DFT results

crystal  system  functional  remark  result
isolated Co⁰–Kr⁰ atom pair  lowest electronic state found, head-on collision, by centre-of-mass energy  scalar-relativistic CCSD(T)  not checked against measurements  r_min(E = 30 eV) 1.292 Å; r_min(E = 100 eV) 1.018 Å; r_min(E = 300 eV) 0.800 Å; r_min(E = 1000 eV) 0.577 Å; r_min(E = 3000 eV) 0.4001 Å
isolated Hf⁰–Ir⁰ atom pair  lowest electronic state found, head-on collision, by centre-of-mass energy  scalar-relativistic r2SCAN  not checked against measurements  r_min(E = 300 eV) 0.980 Å; r_min(E = 1000 eV) 0.759 Å; r_min(E = 3000 eV) 0.578 Å
an isolated pair of neutral Fe and Nb atoms  lowest electronic state found, head-on collision, by centre-of-mass energy  scalar-relativistic CCSD(T)  not checked against measurements; less sure, as one determinant describes the pair poorly  r_min(E = 1 eV) 1.547 Å; r_min(E = 3 eV) 1.484 Å; r_min(E = 10 eV) 1.359 Å; r_min(E = 30 eV) 1.199 Å
isolated Cs⁰–Au⁰ atom pair  lowest electronic state found, head-on collision, by centre-of-mass energy  scalar-relativistic Hartree-Fock  not checked against measurements  r_min(E = 1 eV) 2.380 Å; r_min(E = 3 eV) 2.174 Å; r_min(E = 10 eV) 1.873 Å; r_min(E = 30 eV) 1.592 Å; r_min(E = 100 eV) 1.296 Å; r_min(E = 300 eV) 1.044 Å
an isolated pair of neutral Nb and Ta atoms  lowest electronic state found, head-on collision, by centre-of-mass energy  scalar-relativistic ωB97M-V  not checked against measurements; lacks spin-orbit coupling, which matters here  r_min(E = 1 eV) 1.728 Å; r_min(E = 3 eV) 1.668 Å; r_min(E = 10 eV) 1.539 Å; r_min(E = 30 eV) 1.371 Å; r_min(E = 100 eV) 1.147 Å
an isolated pair of neutral Cu and La atoms  lowest electronic state found, head-on collision, by centre-of-mass energy  scalar-relativistic CCSD(T)  not checked against measurements; less sure, as one determinant describes the pair poorly  r_min(E = 1 eV) 1.946 Å; r_min(E = 3 eV) 1.804 Å; r_min(E = 10 eV) 1.586 Å; r_min(E = 30 eV) 1.355 Å
neutral Te atom interacting with a second neutral Te atom in vacuum  lowest electronic state found, head-on collision, by centre-of-mass energy  scalar-relativistic MP2  not checked against measurements  r_min(E = 1 eV) 2.049 Å; r_min(E = 3 eV) 1.971 Å; r_min(E = 10 eV) 1.806 Å; r_min(E = 30 eV) 1.578 Å; r_min(E = 100 eV) 1.276 Å; r_min(E = 300 eV) 1.013 Å
isolated Mn⁰–Rh⁰ atom pair  lowest electronic state found, head-on collision, by centre-of-mass energy  scalar-relativistic MP2  not checked against measurements; far from CCSD(T), as second order isn't enough  r_min(E = 10 eV) 1.382 Å; r_min(E = 30 eV) 1.224 Å
isolated Ca⁰–Se⁰ atom pair  lowest electronic state found, head-on collision, by centre-of-mass energy  scalar-relativistic LDA  not checked against measurements  r_min(E = 1000 eV) 0.534 Å; r_min(E = 3000 eV) 0.3659 Å
isolated Tc⁰–La⁰ atom pair  lowest electronic state found, head-on collision, by centre-of-mass energy  scalar-relativistic ωB97M-V  not checked against measurements  r_min(E = 1 eV) 1.735 Å; r_min(E = 3 eV) 1.686 Å; r_min(E = 10 eV) 1.577 Å; r_min(E = 30 eV) 1.415 Å; r_min(E = 100 eV) 1.191 Å; r_min(E = 300 eV) 0.966 Å
an isolated pair of neutral S and Sb atoms  lowest electronic state found, head-on collision, by centre-of-mass energy  scalar-relativistic MP2  not checked against measurements  r_min(E = 1000 eV) 0.577 Å
isolated Ne⁰–La⁰ atom pair  lowest electronic state found, head-on collision, by centre-of-mass energy  scalar-relativistic r2SCAN  not checked against measurements  r_min(E = 300 eV) 0.744 Å; r_min(E = 1000 eV) 0.508 Å; r_min(E = 3000 eV) 0.3402 Å
isolated Ti⁰–Ga⁰ atom pair  lowest electronic state found, head-on collision, by centre-of-mass energy  scalar-relativistic Hartree-Fock  not checked against measurements  r_min(E = 1 eV) 2.159 Å; r_min(E = 3 eV) 1.921 Å; r_min(E = 10 eV) 1.608 Å; r_min(E = 30 eV) 1.304 Å; r_min(E = 100 eV) 1.001 Å; r_min(E = 300 eV) 0.745 Å
isolated K⁰–Tc⁰ atom pair  lowest electronic state found, head-on collision, by centre-of-mass energy  scalar-relativistic CCSD(T)  not checked against measurements  r_min(E = 3000 eV) 0.3885 Å
neutral Mo atom interacting with a second neutral Mo atom in vacuum  lowest electronic state found, head-on collision, by centre-of-mass energy  scalar-relativistic PBE0  not checked against measurements  r_min(E = 1 eV) 1.646 Å; r_min(E = 3 eV) 1.587 Å; r_min(E = 10 eV) 1.472 Å; r_min(E = 30 eV) 1.317 Å; r_min(E = 100 eV) 1.107 Å; r_min(E = 300 eV) 0.901 Å
an isolated pair of neutral Cd and Au atoms  lowest electronic state found, head-on collision, by centre-of-mass energy  scalar-relativistic r2SCAN  not checked against measurements  r_min(E = 1000 eV) 0.754 Å; r_min(E = 3000 eV) 0.555 Å
isolated Be⁰–Pb⁰ atom pair  lowest electronic state found, head-on collision, by centre-of-mass energy  scalar-relativistic MP2  not checked against measurements; lacks spin-orbit coupling, which matters here  r_min(E = 1 eV) 1.816 Å; r_min(E = 3 eV) 1.669 Å; r_min(E = 10 eV) 1.426 Å; r_min(E = 30 eV) 1.139 Å; r_min(E = 100 eV) 0.851 Å
isolated Li⁰–F⁰ atom pair  lowest electronic state found, head-on collision, by centre-of-mass energy  scalar-relativistic r2SCAN  not checked against measurements  r_min(E = 1000 eV) 0.1642 Å; r_min(E = 3000 eV) 0.0810 Å
an isolated pair of neutral H and Sn atoms  lowest electronic state found, head-on collision, by centre-of-mass energy  scalar-relativistic LDA  not checked against measurements  r_min(E = 1 eV) 1.212 Å; r_min(E = 3 eV) 1.134 Å; r_min(E = 10 eV) 0.972 Å; r_min(E = 30 eV) 0.762 Å; r_min(E = 100 eV) 0.526 Å; r_min(E = 300 eV) 0.3545 Å
an isolated pair of neutral Al and Cu atoms  lowest electronic state found, head-on collision, by centre-of-mass energy  scalar-relativistic CCSD(T)  not checked against measurements  r_min(E = 1 eV) 1.676 Å; r_min(E = 3 eV) 1.570 Å; r_min(E = 10 eV) 1.365 Å; r_min(E = 30 eV) 1.126 Å; r_min(E = 100 eV) 0.879 Å; r_min(E = 300 eV) 0.671 Å
isolated Ni⁰–Br⁰ atom pair  lowest electronic state found, head-on collision, by centre-of-mass energy  scalar-relativistic MP2  not checked against measurements  r_min(E = 1000 eV) 0.575 Å
isolated Sc⁰–Ir⁰ atom pair  lowest electronic state found, head-on collision, by centre-of-mass energy  scalar-relativistic MP2  not checked against measurements; lacks spin-orbit coupling, which matters here; far from CCSD(T), as second order isn't enough  r_min(E = 1 eV) 1.525 Å; r_min(E = 3 eV) 1.492 Å; r_min(E = 10 eV) 1.406 Å
isolated B⁰–S⁰ atom pair  lowest electronic state found, head-on collision, by centre-of-mass energy  scalar-relativistic MP2  not checked against measurements  r_min(E = 1000 eV) 0.2832 Å; r_min(E = 3000 eV) 0.1562 Å
isolated Be⁰–Y⁰ atom pair  lowest electronic state found, head-on collision, by centre-of-mass energy  scalar-relativistic ωB97M-V  not checked against measurements  r_min(E = 1 eV) 2.045 Å; r_min(E = 3 eV) 1.760 Å; r_min(E = 10 eV) 1.346 Å; r_min(E = 30 eV) 1.062 Å; r_min(E = 100 eV) 0.781 Å; r_min(E = 300 eV) 0.543 Å